Formula & Space group & System & Method & Remark & Result \\
\hline
AgCaCuLa & F-43m, No. 216 & - & GGA-PBEsol & without LO-TO splitting & highest phonon wavenumber at q = 0 (without LO–TO splitting) 173 cm⁻¹ \\
CdN$_2$Si & I-42d, No. 122 & at 8 gigapascals & BLYP+D3(BJ) & - & V/N 11.5 Å³/atom \\
NbRb$_3$SeTe$_3$ & R3m, No. 160 & (0001) biaxial strain, ε = +2.4% & GGA-PBEsol & doubtful & low-frequency dielectric constant 9.5 \\
MgPb$_4$S$_4$Se & R-3m, No. 166 & - & MACE-MPA-0 (machine-learned potential) & - & formation energy per atom -0.68 eV atom⁻¹ \\
BiIn$_2$Se & R-3m, No. 166 & - & HSE06 & - & wavenumber of the lowest-lying optical phonon at the Brillouin zone centre (negative if imaginary) 67.07 cm⁻¹ \\
CsH$_6$IrSr & F-43m, No. 216 & - & LDA & - & m$_e$* 0.92 m_e \\
rhombohedral BiFeO3 & R3c & - & LDA+U & - & calculated energy gap 2.02 eV \\
HfLaRh$_2$ & P4/mmm, No. 123 & - & PET-OMat-S (machine-learned potential) & - & Hill-averaged shear modulus G$_H$ 29.56 GPa; Young's modulus E in the Hill approximation 81.85 GPa; elastic stiffness c11 171.5 GPa; elastic stiffness c12 93.47 GPa; elastic stiffness c13 83.09 GPa; elastic stiffness c33 200.5 GPa \\
Ti3Sn & Pm-3m & +0.8% biaxial strain in the (001) plane & PET-OMat-S (machine-learned potential) & without LO-TO splitting & highest phonon wavenumber at q = 0 (without LO–TO splitting) 244 cm⁻¹ \\
Hf$_2$S$_5$TeW & P3m1, No. 156 & - & vdW-DF3-opt2 & - & D(E) averaged from about 0.2 eV below to about 0.2 eV above E$_F$ 0.521 states/eV per atom \\
BiBr$_6$Li$_2$Na & R-3, No. 148 & (0001) biaxial strain, ε = +2.25% & r²SCAN & - & wavenumber of the lowest-lying optical phonon at the Brillouin zone centre (negative if imaginary) 38.12 cm⁻¹; average high-frequency dielectric constant 3.487; long-wavelength index of refraction (isotropic average) 1.867; linear birefringence (e-ray index minus o-ray index) -0.168 \\
Al$_2$N$_6$Sc$_3$Y & P-3m1, No. 164 & - & GGA-PBEsol & - & V/N 10.7 Å³/atom \\
ordered In$_{0.5}$Al$_{0.5}$N & P3m1, No. 156 & (11-20) biaxial strain, ε = +0.5% & r²SCAN & - & strain component in the direction normal to (11-20) -0.377 % \\
AgAlCd$_2$Te$_4$ & I-42m, No. 121 & - & r²SCANh & - & calculated direct gap E$_g$,dir 1.873 eV \\
HgMg$_2$S$_2$Se & R3m, No. 160 & - & PET-OMAD-S (machine-learned potential) & without LO-TO splitting & highest phonon wavenumber at q = 0 (without LO–TO splitting) 330 cm⁻¹ \\
SSi$_3$Te$_2$Y$_6$ & C2/m, No. 12 & - & rSCAN & - & D(E) averaged from about 0.4 eV below to about 0.4 eV above E$_F$ 0.260 states/eV per atom \\